Calculated properties

vdW-DF run on ordered WS1.5Se0.5 (Pm), free-standing 2D crystal, 2 ML (remark: doubtful) finished: ionization potential (IP) = 5.85 eV
TPSS run on ordered Ge0.5Si0.5O2(100) slab (Cmmm), film thickness 12.3 Å finished: ionization potential (IP) = 8.09 eV
PBEsol run on TiZrSr2O6(100) slab (I4/m), film thickness 11.2 Å finished: ionization potential (IP) = 6.18 eV
PBEsol run on Cd3HgZnTe5 (Cm), (010) surface, 4.5 Å film finished: ionization potential (IP) = 5.29 eV